DFT results

Fr2KCl3 (P-3m1)
functional: SG4
incompressibility: 13 GPa

Mg$_2$Cd$_2$HgSeTe$_4$ (Cm)
functional: DFT-r2SCAN
incompressibility: 40 GPa

FeCo3Ni4 (R3m)
functional: MEAM (force field)
incompressibility: 209 GPa

V2CrPd (Ama2)
functional: DFT-r2SCAN
remark: doubtful
incompressibility: 160 GPa

Au$_4$Ag (I4/m)
functional: PET-MAD-S 1.6 (machine-learned potential)
incompressibility: 116 GPa

Rb$_2$OsO$_4$ (I$\bar{4}$2m)
functional: DFT (LDA)
incompressibility: 19 GPa

ScTiSnN (P63mc)
functional: DFT-PBEsol
incompressibility: 136 GPa

Mn$_2$Pd$_{12}$BiSb (I4/mmm)
functional: PET-OMat-S (machine-learned potential)
incompressibility: 138 GPa

BaCa$_2$Br$_6$ (P$\bar{3}$1m)
functional: DFT-PBEsol
incompressibility: 21 GPa

RuPdAs (F$\bar{4}$3m)
functional: PET-MAD-S 1.6 (machine-learned potential)
incompressibility: 177 GPa

Mg$_4$Zr$_4$ZnCd (Cmmm)
functional: DFT-HSE06
incompressibility: 68 GPa

ScGa$_2$F$_9$ (P$\bar{3}$m1)
functional: PET-MAD-S 1.6 (machine-learned potential)
incompressibility: 113 GPa

Cu$_2$SiSe$_3$ (Imm2)
functional: PET-MAD-S 1.6 (machine-learned potential)
incompressibility: 70 GPa

CuPSe (Pnma)
functional: PET-OMat-S (machine-learned potential)
incompressibility: 70 GPa

Zr$_2$TeSe (Amm2)
functional: DFT-HSE06
incompressibility: 114 GPa

Sr$_2$RhAuC (P4/mmm)
functional: DFT-r2SCAN
incompressibility: 69 GPa

Ta$_4$IrRhNi$_{16}$ (P$\bar{1}$)
functional: DFT-PBEsol
incompressibility: 245 GPa

Zr$_2$Au$_2$AlGa (P$\bar{4}$m2)
functional: DFT-r2SCAN
incompressibility: 128 GPa

Sc$_8$As$_3$PSb$_4$ (I4/mmm)
functional: DFT-PBEsol
incompressibility: 82 GPa

Sr$_2$AgBi (Fm$\bar{3}$m)
functional: PBEsol+D3(BJ)
incompressibility: 42 GPa

K$_2$AgCoH$_6$ (P$\bar{3}$m1)
functional: DFT-PBEsol
incompressibility: 26 GPa

Ta$_3$W$_5$ (Im$\bar{3}$m)
functional: DFT-r2SCAN
incompressibility: 275 GPa

Ag$_3$MnF$_7$ (Cm)
functional: PET-OMat-S (machine-learned potential)
incompressibility: 29 GPa

Au3Ag4 (C2/m)
functional: EAM (force field)
incompressibility: 116 GPa